{"compound": "reaction ScCp3* + H* → ScCp2* + CpH* on Al/Sc-terminated Al3Sc(111)", "method": "optB88-vdW//rev-vdW-DF2", "remark": "the same calculation in rev-vdW-DF2 missed its lab check; only an estimate, as no saddle converged", "E_a relative to separately adsorbed reactants [eV]": 1.80}
{"compound": "Ni(iPr-amd)2 adsorbed on Al/Ni-terminated NiAl(110)", "system": "iPr-amd: N,N'-diisopropylacetamidinate", "method": "detailed balance with unit sticking on rev-vdW-DF2", "remark": "this method missed its lab check on binding energies", "log10 of the desorption rate constant in s⁻¹ at 200 °C": -0.2, "log10 of the desorption rate constant in s⁻¹ at 300 °C": 3.6, "log10 of the desorption rate constant in s⁻¹ at 400 °C": 6.2}
{"compound": "atomic Cl adsorbed on bare GaAs(110)", "system": "coverage 0.74 per nm²", "method": "r²SCAN+rVV10", "net Bader charge of the adsorbate [e]": -0.62, "change in vacuum level on adsorption [eV]": 0.32, "modulus of the adsorbate's Hirshfeld-projected spin magnetic moment [μ_B]": 0.00}
{"compound": "surface reaction Ti(HBr)(NH)Br2_ads → Ti(NH)Br2_ads + HBr_ads at the N/Ti-terminated (100) surface of TiN", "method": "harmonic transition-state theory on r²SCAN+rVV10//rev-vdW-DF2", "remark": "the same calculation in rev-vdW-DF2 missed its lab check on barriers; freeing the products takes more than this barrier; a reactant or product has no intact minimum", "log10 k_f(200 °C) in s⁻¹": 11.4, "log10 k_f(300 °C) in s⁻¹": 11.6, "log10 k_f(400 °C) in s⁻¹": 11.8}
{"compound": "reaction NbO(NH2)(g) + e⁻ → NbO(g) + NH2⁺(g) + 2e⁻", "method": "ωB97M-V//ωB97X-D3(BJ)", "remark": "not checked against measurements", "thermodynamic threshold energy at 0 K [eV]": 14.78}
{"compound": "reaction Rh(EtCp)(chd)* + O* → Rh(EtCp)* + cyclo[CH(O)CH2CH2CHCHCH]* on Rh(111)", "system": "chd: 1,3-cyclohexadiene", "method": "harmonic transition-state theory on rev-vdW-DF2", "remark": "this method missed its lab check on barriers; the path may rise further; only an estimate, as no saddle converged", "log10 of the forward rate constant in s⁻¹ at 200 °C, per site at unit coverages": 5.7, "log10 of the forward rate constant in s⁻¹ at 300 °C, per site at unit coverages": 6.9, "log10 of the forward rate constant in s⁻¹ at 400 °C, per site at unit coverages": 7.8, "base-10 logarithm of the per-site reverse rate constant in s⁻¹ at 300 °C and unit coverages": -6.3}
{"compound": "(0001) face of low quartz (SiO2), initially adsorbate-free and closed by Si–O–Si linkages, with HF adsorbed to an areal density of 0.7 nm⁻²", "system": "1.44 nm² surface cell", "method": "HSE06//r²SCAN+rVV10", "remark": "a rebuilt layer, which a real surface needn't reach", "change in vacuum level on surface modification, aligned to the potential in the slab interior [eV]": -0.02}
{"compound": "Hf0.25Zr0.75O2 in the antipolar orthorhombic Pbca structure with a non-compensated O vacancy content of 4.69% (per O site)", "system": "fully relaxed, single Zr24Hf8O61 SQS", "method": "HSE06 on r²SCAN+rVV10 geometries", "remark": "not checked against measurements", "relative energy (polar Pca2_1 phase = 0) [meV per formula unit]": -12.9}
{"compound": "the transition state of the gas-phase oxygen transfer Rh(acac) + N2O → RhO(acac) + N2", "system": "triplet path; acac: acetylacetonate", "method": "ωB97X-D3(BJ)", "r_N–O (breaking bond) [Å]": 1.24, "Mayer bond order of the breaking N–O bond": 1.51, "forming Rh–O bond length [Å]": 3.01, "Mayer's bond order for the nascent rhodium-oxygen bond": 0.11}
{"compound": "amorphous In-Ga-Zn oxide (In:Ga:Zn = 2:1:1)", "system": "O atom (bonded to 3 In and 1 Zn; 2.47 Å from the defect) at an O vacancy holding one H (charge +1; as H on metal; the missing O was bonded to 3 In and 1 Zn; nearest metals In at 1.9 Å, In at 2.5 Å, Zn at 2.6 Å, In at 2.7 Å and In at 3.3 Å)", "method": "LAK on r²SCAN geometries", "remark": "such values missed their lab check; a learned potential made the glass; includes a lasting rearrangement of the glass", "nuclear quadrupole coupling constant C_Q of ¹⁷O [MHz]": -3.43}
{"compound": "β-silicon nitride", "space_group": "P6_3/m, hexagonal", "system": "Ge_N, N sublattice position coordinated by 3 Si atoms, mean separation 1.74 Å, total spin magnetization 0 μB (charge state +3), 1 μB (charge state +2), metastable state of the +2 defect", "method": "HISS", "remark": "it has rearranged away from the named sites; one charge is never the lowest (negative U); such values missed their lab check", "vertical emission energy for recombination of a conduction band electron with the defect in charge state +3 [eV]": 3.68, "vertical defect-to-conduction-band transition energy, initial charge +2 [eV]": 6.35, "vertical optical emission energy, defect to valence band, charge +2 before capture [eV]": 0.28, "vertical photoionisation energy for hole release from charge state +3 [eV]": 2.94}
{"compound": "bare (110) face of RuAl", "system": "C atom (in CH3S; bonded to 3 H and S) of reacted MeSH (split into CH3S (on Ru) and H (on Ru)), θ = 1.00 nm⁻²", "method": "r²SCAN ΔSCF on r²SCAN+rVV10 geometries", "remark": "not checked against measurements; other products may be lower", "core-level C 1s binding-energy shift (relative to C bonded to 3 H and S in gaseous MeSH, after adding the adsorbate-free surface's work function) [eV]": -2.43, "initial-state part of the C 1s shift (relative to C bonded to 3 H and S in gaseous MeSH, after adding the adsorbate-free surface's work function) [eV]": 0.54, "final-state (screening) part of the C 1s shift (relative to C bonded to 3 H and S in gaseous MeSH, after adding the adsorbate-free surface's work function) [eV]": -2.97}
{"compound": "interstitial H in amorphous In-Ga-Zn oxide (In:Ga:Zn = 3:1:2)", "method": "HISS", "remark": "a learned potential made the glass; not checked against measurements; only 8 of 28 sites gave a value; in r2SCAN it would probably ionise first at some sites; a larger cell would probably lower r2SCAN's barrier at most sites", "σ(E_m,min) over sites, metal-bound H → OH, q = -1 [eV]": 0.49}
{"compound": "one K atom on free-standing monolayer 1T-HfS2 with one S vacancy in the upper face", "method": "r²SCAN+rVV10", "remark": "this method missed its lab check; a site away from the opening is lower", "binding strength at the deepest site, measured from the isolated atom (positive if bound) [eV]": 2.58, "energy at the most stable site relative to bulk K [eV]": -1.66, "energy at the most stable site relative to an adatom on the pristine sheet [eV]": 0.22}
{"compound": "adsorbed CH3CH on Ir(111)", "method": "optB88-vdW//rev-vdW-DF2", "remark": "the same calculation in rev-vdW-DF2 missed its lab check", "energy of formation from CH4(g) and H2(g) [eV]": 1.15}
{"compound": "amorphous Al2O3 with 7.2 OH/nm²", "system": "reaction O-H* + MoOF4 → O-MoOF3* + HF at a full inhibitor layer of acetylacetone (enol) (bound by Hacac + OH* → C5H7O2* + H2O; 3.6 per nm²), lateral cell area 1.11 nm², under 10 Pa of gas", "method": "transition-state theory on r²SCAN+rVV10", "remark": "not checked against measurements; one patch of a glass that a learned potential made; the slab has a lower form; with estimated vibrations", "log10 of the prefactor of desorption of the gaseous product in s⁻¹ at 400 °C": 14.2}
{"compound": "gaseous FeI(CO)3", "system": "name: tricarbonyliodoiron", "method": "B2GP-PLYP-D3(BJ)//ωB97X-D3(BJ)", "remark": "not checked against measurements; a ground state's spin is unsure; spin-contaminated", "adiabatic electron affinity EA_ad [eV]": 2.10}
{"compound": "diamond cubic Si", "space_group": "Fd-3m", "system": "Ga on Si's site next to In on Si's site, in its lowest form at each charge", "method": "r²SCAN", "acceptor ionization energy (0/−) [eV]": 0.41, "pressure coefficient of ε(0/-1) − E_V [meV/GPa]": -5, "pressure coefficient of the depth of the (0/-1) charge transition level below the conduction band edge [meV/GPa]": -13}
{"compound": "CH3NCH2O* → CH3NCHO* + H* on Cu(111)", "method": "optB88-vdW//rev-vdW-DF2", "remark": "the same calculation in rev-vdW-DF2 missed its lab check", "activation barrier relative to the adsorbed reactant [eV]": 0.76}
{"compound": "MgCl2(10-14)", "system": "ligand transfer Cl* + Hacac → acac* + HCl, which hands acac to a top Mg atom (originally bonded to 5 Cl), 1.56 nm² cell", "method": "rev-vdW-DF2//r²SCAN+rVV10", "remark": "not checked against measurements", "adsorption energy of the reactant in the initial state, negative when bound [eV]": -1.14, "reaction energy at infinite separation of both reactants and products [eV]": -0.09, "reaction energy from the separated reactants to the adsorbed products, before desorption [eV]": 0.21}
{"compound": "fluorine-passivated wurtzite ZnO(10-10) with 11.9 fluorine atoms per nm²", "system": "ligand transfer F* + TiCl4 → Cl* + TiFCl3, which hands Cl to a top Zn atom (originally bonded to 4 F and 1 O), 1.34 nm² surface cell", "method": "HSE06-D3(BJ)//r²SCAN+rVV10", "remark": "not checked against measurements; the surface is metastable, as it has a lower form", "reaction energy at infinite separation of both reactants and products [eV]": -0.84, "reaction energy from the separated reactants to the adsorbed products, before desorption [eV]": -0.66}
{"compound": "hexagonal Ca-Pt compound CaPt5", "space_group": "P6/mmm, hexagonal", "system": "r2SCAN-optimized geometry", "method": "PBEsol + Boltzmann transport with a constant mean free path", "remark": "not checked against measurements", "transverse orbital magnetoresistance Δρ/ρ at Bλ = 100 T nm (averaged over three axes) [%]": 2.5, "transverse orbital magnetoresistance Δρ/ρ at Bλ = 1000 T nm (averaged over three axes) [%]": 52, "longitudinal orbital MR ratio [ρ(B) − ρ(0)]/ρ(0) at Bℓ = 100 T nm, three-axis mean [%]": 0.91, "longitudinal orbital MR ratio [ρ(B) − ρ(0)]/ρ(0) at Bℓ = 1000 T nm, three-axis mean [%]": 13}
{"compound": "CH3NCH2 adsorbed on Ni/Si-terminated NiSi(111)", "method": "detailed balance with unit sticking on r²SCAN+rVV10//rev-vdW-DF2", "remark": "the same calculation in rev-vdW-DF2 missed its lab check on binding energies", "log10 of the desorption rate constant in s⁻¹ at 200 °C": -10.1, "log10 of the desorption rate constant in s⁻¹ at 300 °C": -5.2, "log10 of the desorption rate constant in s⁻¹ at 400 °C": -1.7}
{"compound": "dissociative electron attachment to gas-phase CF3CH2OH producing CF3CH2⁻ and OH", "system": "parent molecule: 2,2,2-trifluoroethanol", "method": "PBE0-D3(BJ)//ωB97X-D3(BJ)", "remark": "not checked against measurements", "thermodynamic threshold energy at 0 K [eV]": 2.60}
{"compound": "RhSi", "space_group": "Pnma", "system": "O migration by the interstitial mechanism, in the fastest direction, along [010], under 1 bar each of H2O and H2, as if the solution stayed dilute and no compound formed", "method": "PBEsol + harmonic transition-state theory on rescaled r²SCAN geometries and vibrations", "remark": "not checked against measurements; rough, as the barrier is comparable to kT", "common logarithm of the permeability coefficient in atoms per metre per second at 100 °C": -19.6, "common logarithm of the permeability coefficient in atoms per metre per second at 400 °C": -1.9, "common logarithm of the permeability coefficient in atoms per metre per second at 800 °C": 6.4}
{"compound": "dissociative ionization of gaseous FeF(CO)2 to FeF(CO)⁺ + CO + 2e⁻ by electron impact", "method": "ωB97M-V//ωB97X-D3(BJ)", "remark": "not checked against measurements; a ground state's spin is unsure", "thermodynamic threshold energy at 0 K [eV]": 8.55}
{"compound": "V_O near the SiO2/4H-SiC(11-20) interface", "system": "at a depth of 1.7 Å in amorphous SiO2 from interface 2, 2-fold coordinated by Si", "method": "HISS", "remark": "one site in one model; a metastable level in HSE06; the defect moves or rebonds away from this site; the same calculation in HSE06 missed its lab check", "thermodynamic charge-state transition energy (+2/+1) measured from the valence band top of 4H-SiC [eV]": 1.38, "thermodynamic charge-state transition energy (+1/0) measured from the valence band top of 4H-SiC [eV]": 1.41}
{"compound": "monoclinic HfO2", "space_group": "P21/c", "system": "Se on O's site, on the O site with 3 Hf neighbours at a mean 2.08 Å, net spin 0 μB at charge +2 and 1 μB at charge +1", "method": "r²SCAN", "remark": "it has rearranged away from the named sites; one charge is never the lowest (negative U); such values missed their lab check", "relaxation energy in charge state +2, from the equilibrium geometry of charge state +1 [eV]": 1.65, "dimensionless Huang–Rhys coupling constant S for the defect relaxing in charge state +2 from its charge +1 geometry": 52, "effective harmonic phonon energy of the q = +2 potential energy curve in the +2/+1 configuration coordinate diagram [meV]": 28, "relaxation energy in charge state +1, from the equilibrium geometry of charge state +2 [eV]": 2.05, "dimensionless Huang–Rhys coupling constant S for the defect relaxing in charge state +1 from its charge +2 geometry": 92, "effective harmonic phonon energy of the q = +1 potential energy curve in the +2/+1 configuration coordinate diagram [meV]": 20}
{"compound": "a-InGaZnO (In:Ga:Zn = 1:3:6)", "system": "O atom (bonded to 1 Ga and 2 Zn; to 1 Ga and 3 Zn without the defect; 2.93 Å from the defect) at an O vacancy holding two H (charge 0; as two H on metals; the missing O was bonded to 1 Ga and 3 Zn; nearest metals Zn at 2.0 Å, Zn at 2.1 Å, Ga at 2.6 Å, Zn at 2.8 Å and Zn at 3.3 Å)", "method": "HSE06 on r²SCAN geometries", "remark": "such values missed their lab check; a learned potential made the glass", "nuclear quadrupole coupling constant C_Q of ¹⁷O [MHz]": 3.81}
{"compound": "a-In-Ga-O (cation ratio In:Ga = 1:2)", "system": "O atom (bonded to 3 Ga; 3.01 Å from the defect) at an O vacancy holding two H (charge +2; as one H on metal and a hydroxyl; the missing O was bonded to 4 Ga; nearest metals Ga at 1.8 Å, Ga at 2.0 Å, Ga at 2.2 Å, Ga at 2.2 Å and Ga at 3.3 Å)", "method": "LAK on r²SCAN geometries", "remark": "such values missed their lab check; a learned potential made the glass", "nuclear quadrupole coupling constant C_Q of ¹⁷O [MHz]": -5.75}
{"compound": "elementary step cyclo[C(CHCH3)CCHCHCH]* + O* -> cyclo[C(CHCH2)CCHCHCH]* + OH* on the Ru(10-15) surface", "method": "harmonic transition-state theory on RPBE//rev-vdW-DF2", "log10 of the forward rate constant in s⁻¹ at 200 °C, per site at unit coverages": 2.4, "log10 of the forward rate constant in s⁻¹ at 300 °C, per site at unit coverages": 4.1, "log10 of the forward rate constant in s⁻¹ at 400 °C, per site at unit coverages": 5.4, "base-10 logarithm of the per-site reverse rate constant in s⁻¹ at 300 °C and unit coverages": 2.4}
{"compound": "InGaZnO4", "space_group": "P2/m", "system": "Zn on In's site, Ga and Zn ordered in rows, charge 0, spin 1/2, on the In site with 6 O at a mean 2.19 Å, about C2h symmetry, nucleus: Zn with 6 O at 2.04 to 2.29 Å, part of the defect, 2.04 Å from the atom with the most spin", "method": "r²SCAN on HSE06 geometries", "remark": "the isotropic part lacks core polarization", "⁶⁷Zn isotropic hyperfine interaction A_iso [MHz]": -57.5, "Zn-67 anisotropic HFCC A_dip (A∥ = A_iso + 2A_dip) [MHz]": -13.1}